First-principles data

* lithium silver vanadium sulfide (LiAg$_{2}$VS$_{4}$) [I$\bar{4}$], (001) face: r²SCAN+rVV10 surface energy 0.39 J/m²
* Ga$_{2}$V$_{2}$Ti$_{4}$Ge$_{4}$C$_{3}$ [C2/c]: DFT (PBEsol) calculated band gap 0.00 eV